Calculated properties

transition-state theory with Eckart tunneling on PBE0-D3(BJ)//ωB97X-D3(BJ) predicts that the gas-phase silylation MoH2Cp2 + SiH2Cl2 → MoH(SiHCl2)Cp2 + H2 (remark: not checked against measurements) has a log10 k at 100 °C (high-pressure limit, k in cm³ molecule⁻¹ s⁻¹) of -35.4, a log10 k at 200 °C (high-pressure limit, k in cm³ molecule⁻¹ s⁻¹) of -30.8, a log10 k at 300 °C (high-pressure limit, k in cm³ molecule⁻¹ s⁻¹) of -27.8 and a log10 k at 400 °C (high-pressure limit, k in cm³ molecule⁻¹ s⁻¹) of -25.6. transition-state theory with Eckart tunneling on ωB97M-V//ωB97X-D3(BJ) gives the gas-phase reaction MoF6 + Si(NH2)(OSiH3)3 → Mo(NHSi(OSiH3)3)F5 + HF (second reactant: a molecular model of an amino group on oxide; surface modeled: silicon oxynitride) (remark: not checked against measurements) a log10 k at 100 °C (high-pressure limit, k in cm³ molecule⁻¹ s⁻¹) of -25.9, a log10 k at 200 °C (high-pressure limit, k in cm³ molecule⁻¹ s⁻¹) of -24.0, a log10 k at 300 °C (high-pressure limit, k in cm³ molecule⁻¹ s⁻¹) of -22.7 and a log10 k at 400 °C (high-pressure limit, k in cm³ molecule⁻¹ s⁻¹) of -21.8. transition-state theory with Eckart tunneling on r2SCAN-D4//ωB97X-D3(BJ) predicts that the addition MoOCl3(g) + H2(g) → MoH(OH)Cl3(g) (remark: not checked against measurements; may be far slower at low pressure) has a log10 k at 100 °C (high-pressure limit, k in cm³ molecule⁻¹ s⁻¹) of -33.6, a log10 k at 200 °C (high-pressure limit, k in cm³ molecule⁻¹ s⁻¹) of -29.3, a log10 k at 300 °C (high-pressure limit, k in cm³ molecule⁻¹ s⁻¹) of -26.4 and a log10 k at 400 °C (high-pressure limit, k in cm³ molecule⁻¹ s⁻¹) of -24.3. transition-state theory with Eckart tunneling on ωB97M-V//ωB97X-D3(BJ) predicts that the bimolecular gas-phase exchange VCl4 + Al(CH3)3 → V(CH3)Cl3 + Al(CH3)2Cl (remark: not checked against measurements; part of the path wasn't followed, so the barrier may be higher; overstated, as the saddle lies below the reactants) has a log10 k at 100 °C (high-pressure limit, k in cm³ molecule⁻¹ s⁻¹) of -13.3, a log10 k at 200 °C (high-pressure limit, k in cm³ molecule⁻¹ s⁻¹) of -13.6, a log10 k at 300 °C (high-pressure limit, k in cm³ molecule⁻¹ s⁻¹) of -13.8 and a log10 k at 400 °C (high-pressure limit, k in cm³ molecule⁻¹ s⁻¹) of -13.9. transition-state theory with Eckart tunneling on PBE0-D3(BJ)//ωB97X-D3(BJ) predicts that the gas-phase ligand exchange Co(CH2CHCH2)(CO)3 + AlH3 → CoH(CO)3 + AlH2(CH2CHCH2) (remark: not checked against measurements) has a log10 k at 100 °C (high-pressure limit, k in cm³ molecule⁻¹ s⁻¹) of -18.8, a log10 k at 200 °C (high-pressure limit, k in cm³ molecule⁻¹ s⁻¹) of -17.5, a log10 k at 300 °C (high-pressure limit, k in cm³ molecule⁻¹ s⁻¹) of -16.7 and a log10 k at 400 °C (high-pressure limit, k in cm³ molecule⁻¹ s⁻¹) of -16.1. transition-state theory with Eckart tunneling on PBE0-D3(BJ)//ωB97X-D3(BJ) predicts that the bimolecular gas-phase exchange NbF5 + Si2H6 → NbHF4 + SiH3SiH2F (remark: not checked against measurements) has a log10 k at 100 °C (high-pressure limit, k in cm³ molecule⁻¹ s⁻¹) of -24.5, a log10 k at 200 °C (high-pressure limit, k in cm³ molecule⁻¹ s⁻¹) of -22.3, a log10 k at 300 °C (high-pressure limit, k in cm³ molecule⁻¹ s⁻¹) of -20.9 and a log10 k at 400 °C (high-pressure limit, k in cm³ molecule⁻¹ s⁻¹) of -19.8. transition-state theory with Eckart tunneling on ωB97M-V//ωB97X-D3(BJ) gives the gas-phase reaction CH3CH2OH + Si(OH)(OSiH3)3 → H2O + Si(OSiH3)3(OCH2CH3) (second reactant: a molecular model of a lone silanol; surface modeled: silica) (remark: not checked against measurements) a log10 k at 100 °C (high-pressure limit, k in cm³ molecule⁻¹ s⁻¹) of -27.5, a log10 k at 200 °C (high-pressure limit, k in cm³ molecule⁻¹ s⁻¹) of -25.3, a log10 k at 300 °C (high-pressure limit, k in cm³ molecule⁻¹ s⁻¹) of -23.8 and a log10 k at 400 °C (high-pressure limit, k in cm³ molecule⁻¹ s⁻¹) of -22.7. transition-state theory with Eckart tunneling on r2SCAN-D4//ωB97X-D3(BJ) gives the gas-phase protolysis Si(CH3)3(N(CH3)2) + CH3OH → Si(CH3)2(N(CH3)2)(OCH3) + CH4 (remark: the same calculation in ωB97M-V missed its lab check on rates) a log10 k at 100 °C (high-pressure limit, k in cm³ molecule⁻¹ s⁻¹) of -38.1, a log10 k at 200 °C (high-pressure limit, k in cm³ molecule⁻¹ s⁻¹) of -33.3, a log10 k at 300 °C (high-pressure limit, k in cm³ molecule⁻¹ s⁻¹) of -30.1 and a log10 k at 400 °C (high-pressure limit, k in cm³ molecule⁻¹ s⁻¹) of -27.8. transition-state theory with Eckart tunneling on ωB97M-V//ωB97X-D3(BJ) gives the gas-phase reaction HfI4 + SiH(OSiH3)3 → Hf(Si(OSiH3)3)I3 + HI (second reactant: a molecular model of a hydride; surface modeled: silica) (remark: not checked against measurements; another of the model's groups binds in the highest saddle, which may lie too low) a log10 k at 100 °C (high-pressure limit, k in cm³ molecule⁻¹ s⁻¹) of -40.7, a log10 k at 200 °C (high-pressure limit, k in cm³ molecule⁻¹ s⁻¹) of -35.4, a log10 k at 300 °C (high-pressure limit, k in cm³ molecule⁻¹ s⁻¹) of -31.8 and a log10 k at 400 °C (high-pressure limit, k in cm³ molecule⁻¹ s⁻¹) of -29.3. transition-state theory with Eckart tunneling on PBE0-D3(BJ)//ωB97X-D3(BJ) gives the gas-phase abstraction Ru(dmpd)2 + H → Ru(CH3C(CH2)CHC(CH2)CH2)(dmpd) + H2 (dmpd: 2,4-dimethylpentadienyl) (remark: not checked against measurements) a log10 k at 100 °C (high-pressure limit, k in cm³ molecule⁻¹ s⁻¹) of -13.2, a log10 k at 200 °C (high-pressure limit, k in cm³ molecule⁻¹ s⁻¹) of -12.7, a log10 k at 300 °C (high-pressure limit, k in cm³ molecule⁻¹ s⁻¹) of -12.4 and a log10 k at 400 °C (high-pressure limit, k in cm³ molecule⁻¹ s⁻¹) of -12.1. transition-state theory with Eckart tunneling on PW6B95-D3(BJ)//ωB97X-D3(BJ) (ωB97X-V for some structures) gives the reaction WOF4(g) + SiH4(g) → WO(SiH3)F3(g) + HF(g) (remark: not checked against measurements) a log10 k at 100 °C (high-pressure limit, k in cm³ molecule⁻¹ s⁻¹) of -38.9, a log10 k at 200 °C (high-pressure limit, k in cm³ molecule⁻¹ s⁻¹) of -33.4, a log10 k at 300 °C (high-pressure limit, k in cm³ molecule⁻¹ s⁻¹) of -29.7 and a log10 k at 400 °C (high-pressure limit, k in cm³ molecule⁻¹ s⁻¹) of -27.0. transition-state theory with Eckart tunneling on PBE0-D3(BJ)//ωB97X-D3(BJ) predicts that the gas-phase silylation SiH2Cl2 + Si2H6 → SiH3SiHCl2 + SiH4 (remark: not checked against measurements) has a log10 k at 100 °C (high-pressure limit, k in cm³ molecule⁻¹ s⁻¹) of -46.5, a log10 k at 200 °C (high-pressure limit, k in cm³ molecule⁻¹ s⁻¹) of -39.7, a log10 k at 300 °C (high-pressure limit, k in cm³ molecule⁻¹ s⁻¹) of -35.3 and a log10 k at 400 °C (high-pressure limit, k in cm³ molecule⁻¹ s⁻¹) of -32.2. transition-state theory with Eckart tunneling on ωB97M-V//ωB97X-D3(BJ) predicts that the gas-phase ligand exchange Ru(C2H5)Cp(CO)2 + AlH3 → RuH(C2H5)(CO)2 + AlH2Cp (remark: not checked against measurements) has a log10 k at 100 °C (high-pressure limit, k in cm³ molecule⁻¹ s⁻¹) of -21.6, a log10 k at 200 °C (high-pressure limit, k in cm³ molecule⁻¹ s⁻¹) of -19.6, a log10 k at 300 °C (high-pressure limit, k in cm³ molecule⁻¹ s⁻¹) of -18.6 and a log10 k at 400 °C (high-pressure limit, k in cm³ molecule⁻¹ s⁻¹) of -17.8. transition-state theory with Eckart tunneling on CCSD(T)//ωB97X-D3(BJ) gives the gas-phase abstraction IrH(CO)4 + H → Ir(CO)4 + H2 (remark: not checked against measurements; strong spin-orbit coupling is left out; its basis overbinds saddles with such heavy atoms, so the barrier is probably too low) a log10 k at 100 °C (high-pressure limit, k in cm³ molecule⁻¹ s⁻¹) of -10.8, a log10 k at 200 °C (high-pressure limit, k in cm³ molecule⁻¹ s⁻¹) of -10.7, a log10 k at 300 °C (high-pressure limit, k in cm³ molecule⁻¹ s⁻¹) of -10.6 and a log10 k at 400 °C (high-pressure limit, k in cm³ molecule⁻¹ s⁻¹) of -10.5. transition-state theory with Eckart tunneling on CCSD(T)//ωB97X-D3(BJ) gives the gas-phase reaction NH3 + cyclo[OSiH2OSiH2] → NH2SiH2OSiH2OH (second reactant: a molecular model of a siloxane ring of two Si; surface modeled: silica) (remark: not checked against measurements) a log10 k at 100 °C (high-pressure limit, k in cm³ molecule⁻¹ s⁻¹) of -19.4, a log10 k at 200 °C (high-pressure limit, k in cm³ molecule⁻¹ s⁻¹) of -18.0, a log10 k at 300 °C (high-pressure limit, k in cm³ molecule⁻¹ s⁻¹) of -17.1 and a log10 k at 400 °C (high-pressure limit, k in cm³ molecule⁻¹ s⁻¹) of -16.4. transition-state theory with Eckart tunneling on PW6B95-D3(BJ)//ωB97X-D3(BJ) predicts that the bimolecular gas-phase exchange NbI5 + AlH(CH3)2 → NbHI4 + Al(CH3)2I (remark: not checked against measurements; in ωB97M-V at 300 °C it's limited by collisions, so only an upper bound; overstated, as the saddle lies below the reactants) has a log10 k at 100 °C (high-pressure limit, k in cm³ molecule⁻¹ s⁻¹) of -9.5, a log10 k at 200 °C (high-pressure limit, k in cm³ molecule⁻¹ s⁻¹) of -9.5, a log10 k at 300 °C (high-pressure limit, k in cm³ molecule⁻¹ s⁻¹) of -9.4 and a log10 k at 400 °C (high-pressure limit, k in cm³ molecule⁻¹ s⁻¹) of -9.4. transition-state theory with Eckart tunneling on ωB97M-V//ωB97X-D3(BJ) predicts that the reaction MoOCl3(g) + SiHCl3(g) → MoO(SiCl3)Cl2(g) + HCl(g) (remark: not checked against measurements) has a log10 k at 100 °C (high-pressure limit, k in cm³ molecule⁻¹ s⁻¹) of -33.2, a log10 k at 200 °C (high-pressure limit, k in cm³ molecule⁻¹ s⁻¹) of -29.4, a log10 k at 300 °C (high-pressure limit, k in cm³ molecule⁻¹ s⁻¹) of -26.9 and a log10 k at 400 °C (high-pressure limit, k in cm³ molecule⁻¹ s⁻¹) of -25.1. transition-state theory with Eckart tunneling on PW6B95-D3(BJ)//ωB97X-D3(BJ) gives the gas-phase reaction MoOF4 + SiH3NHSiH3 → Mo(N(SiH3)2)(OH)F4 (second reactant: a molecular model of an imide bridge; surface modeled: silicon nitride) (remark: not checked against measurements) a log10 k at 100 °C (high-pressure limit, k in cm³ molecule⁻¹ s⁻¹) of -35.7, a log10 k at 200 °C (high-pressure limit, k in cm³ molecule⁻¹ s⁻¹) of -31.5, a log10 k at 300 °C (high-pressure limit, k in cm³ molecule⁻¹ s⁻¹) of -28.6 and a log10 k at 400 °C (high-pressure limit, k in cm³ molecule⁻¹ s⁻¹) of -26.6. transition-state theory with Eckart tunneling on ωB97M-V//ωB97X-D3(BJ) predicts that the gas-phase reaction Al(CH3)3 + Si(OOH)(OSiH3)3 → Al(OOSi(OSiH3)3)(CH3)2 + CH4 (second reactant: a molecular model of a hydroperoxide; surface modeled: silica) (remark: not checked against measurements; another of the model's groups binds in the highest saddle, which may lie too low; overstated, as the saddle lies below the reactants) has a log10 k at 100 °C (high-pressure limit, k in cm³ molecule⁻¹ s⁻¹) of -11.4, a log10 k at 200 °C (high-pressure limit, k in cm³ molecule⁻¹ s⁻¹) of -12.5, a log10 k at 300 °C (high-pressure limit, k in cm³ molecule⁻¹ s⁻¹) of -13.2 and a log10 k at 400 °C (high-pressure limit, k in cm³ molecule⁻¹ s⁻¹) of -13.6. transition-state theory with Eckart tunneling on PBE0-D3(BJ)//ωB97X-D3(BJ) predicts that the gas-phase ligand exchange WH2Cp2 + Zn(C2H5)2 → WH(C2H5)Cp2 + ZnH(C2H5) (remark: not checked against measurements; part of the path wasn't followed, so the barrier may be higher) has a log10 k at 100 °C (high-pressure limit, k in cm³ molecule⁻¹ s⁻¹) of -33.3, a log10 k at 200 °C (high-pressure limit, k in cm³ molecule⁻¹ s⁻¹) of -29.7, a log10 k at 300 °C (high-pressure limit, k in cm³ molecule⁻¹ s⁻¹) of -27.3 and a log10 k at 400 °C (high-pressure limit, k in cm³ molecule⁻¹ s⁻¹) of -25.6. transition-state theory with Eckart tunneling on PW6B95-D3(BJ)//ωB97X-D3(BJ) predicts that the gas-phase abstraction Co(tmeda)Cl2 + H → Co(CH3N(CH3)CH2CHN(CH3)CH3)Cl2 + H2 (tmeda: tetramethylethylenediamine) (remark: not checked against measurements; spin-contaminated; part of the path wasn't followed, so the barrier may be higher) has a log10 k at 100 °C (high-pressure limit, k in cm³ molecule⁻¹ s⁻¹) of -13.5, a log10 k at 200 °C (high-pressure limit, k in cm³ molecule⁻¹ s⁻¹) of -12.9, a log10 k at 300 °C (high-pressure limit, k in cm³ molecule⁻¹ s⁻¹) of -12.5 and a log10 k at 400 °C (high-pressure limit, k in cm³ molecule⁻¹ s⁻¹) of -12.2. transition-state theory with Eckart tunneling on PW6B95-D3(BJ)//ωB97X-D3(BJ) predicts that NbCl5 + HN(CH3)2 → Nb(N(CH3)2)Cl4 + HCl (protonolysis, gas phase) (remark: the same calculation in ωB97M-V missed its lab check on rates) has a log10 k at 100 °C (high-pressure limit, k in cm³ molecule⁻¹ s⁻¹) of -19.7, a log10 k at 200 °C (high-pressure limit, k in cm³ molecule⁻¹ s⁻¹) of -18.6, a log10 k at 300 °C (high-pressure limit, k in cm³ molecule⁻¹ s⁻¹) of -17.8 and a log10 k at 400 °C (high-pressure limit, k in cm³ molecule⁻¹ s⁻¹) of -17.2. transition-state theory with Eckart tunneling on r2SCAN-D4//ωB97X-D3(BJ) gives the reaction Zn(CH3)2(g) + Si2H6(g) → Zn(SiH3)(CH3)(g) + SiH3CH3(g) (remark: not checked against measurements) a log10 k at 100 °C (high-pressure limit, k in cm³ molecule⁻¹ s⁻¹) of -32.7, a log10 k at 200 °C (high-pressure limit, k in cm³ molecule⁻¹ s⁻¹) of -28.7, a log10 k at 300 °C (high-pressure limit, k in cm³ molecule⁻¹ s⁻¹) of -26.1 and a log10 k at 400 °C (high-pressure limit, k in cm³ molecule⁻¹ s⁻¹) of -24.2. transition-state theory with Eckart tunneling on r2SCAN-D4//ωB97X-D3(BJ) gives the gas-phase abstraction Ti(N(CH3)2)4 + H → Ti(CH3NCH2)(N(CH3)2)3 + H2 (remark: not checked against measurements) a log10 k at 100 °C (high-pressure limit, k in cm³ molecule⁻¹ s⁻¹) of -8.7, a log10 k at 200 °C (high-pressure limit, k in cm³ molecule⁻¹ s⁻¹) of -8.8, a log10 k at 300 °C (high-pressure limit, k in cm³ molecule⁻¹ s⁻¹) of -8.9 and a log10 k at 400 °C (high-pressure limit, k in cm³ molecule⁻¹ s⁻¹) of -8.9.